Computed values

According to DFT (r2SCAN), an O atom (bonded to 1 In and 3 Zn at 1.89 to 2.18 Å) in amorphous indium gallium zinc oxide with an atomic ratio of In:Ga:Zn = 4:2:3 (undefected host, quenched structure no. 3) (remark: such values missed their lab check; a learned potential made the glass) has a ¹⁷O quadrupolar coupling constant C_Q of 2.40 MHz and an EFG tensor asymmetry of 0.69.
According to hybrid DFT (HSE06), Ge-doped m-Hf$_{0.5}$Zr$_{0.5}$O$_{2}$ (space group P21/c), 3.12 cat.% Ge, with uncompensated O vacancies at 1.56% of O sites (stress-free, Zr$_{16}$Hf$_{15}$GeO$_{63}$ SQS supercell, one configuration) (remark: not checked against measurements) has a calculated bandgap (counting any defect levels) of 3.67 eV.
At the HSE06 on r2SCAN+rVV10 geometries level, a 3-layer stack of GaS in AbbA BaaB AbbA stacking (site letters run upward through the stack, cations lowercase and anions uppercase) (remark: not checked against measurements) shows a calculated bandgap of 2.64 eV.
According to ωB97M-V//PBE0-D3(BJ), the gas-phase reaction [Mg(OEt)2]2 → 2 Mg(OEt)2 (remark: not checked against measurements) has a ΔH_298K of dissociation of 282.8 kJ mol⁻¹, a ΔG (298 K, 1 bar) of 224 kJ mol⁻¹, a ΔG (500 K, 1 bar) of 182 kJ mol⁻¹ and a ΔG (700 K, 1 bar) of 141 kJ mol⁻¹.
According to transition-state theory on rev-vdW-DF2//r2SCAN+rVV10, the reaction [CHO2]* + Ru(EtCp)2 → EtCp* + [CHO2]Ru(EtCp) (Ru(EtCp)2 = bis(ethylcyclopentadienyl)ruthenium) at a full inhibitor layer of HCOOH (bound by HCOOH + OH* → CHO2* + H2O; 4.1 per nm²), less one molecule per cell, on OH-terminated amorphous SiO$_{2}$ (4.1 OH nm⁻²) (supercell area 1.45 nm², p$_{gas}$ = 10 Pa) (remark: not checked against measurements; from a constrained structure, not a true saddle; one patch of a glass that a learned potential made; the constraint may raise the top; the separated products may be too high; the slab has a lower form; with estimated vibrations) has a log10 of the net turnover frequency in s⁻¹ at 150 °C, neglecting competing reactions of -36.7, a log10 of the net turnover frequency in s⁻¹ at 250 °C, neglecting competing reactions of -30.3 and a log10 of the net turnover frequency in s⁻¹ at 350 °C, neglecting competing reactions of -25.9.
According to r2SCAN+rVV10, Mg and Ti co-doped wurtzite GaN (12.5% and 12.5% of cation sites, respectively) (stress-free, Ga$_{36}$Mg$_{6}$Ti$_{6}$N$_{48}$ SQS supercell, one configuration) (remark: this method missed its lab check) has an ε∞ (E ⊥ c) of 5.70 and an ion-clamped dielectric constant parallel to c of 5.96.
At the RPBE on r2SCAN+rVV10 geometries level, a shorted capacitor of wurtzite AlN (0001) between LaO-ended LaNiO3(001) electrodes (8 cation planes thick, cubic perovskite LaNiO3 strained to fit the film, abrupt single-domain model) (remark: the same calculation in r2SCAN+rVV10 missed its lab check; an electrode reconstructed; a band edge is near the Fermi level in r2SCAN+rVV10, so carriers may spill into the film; includes any change in the interface's bonding) shows an n-type Schottky barrier for P away from the electrode relative to P toward it of 4.12 eV.
According to one-shot HSE06 on r2SCAN+rVV10 orbitals and geometries, a t-HfO$_{2}$ (001) slab in vacuum (P42/nmc, 6 cation layers) (indices referred to a 3.6 × 3.6 × 5.2 Å cell, 2 O adsorbed as peroxide per 25 Å² surface cell on each side) (remark: not checked against measurements; it may have no barrier to the lower form; only metastable; the k-mesh can miss a band edge) has an electron affinity (E$_{vac}$ − bulk E$_{C}$), higher-E$_{vac}$ face of 3.77 eV and an electron affinity (EA) based on the bulk conduction band edge, on the side where the vacuum level is lower of 2.24 eV.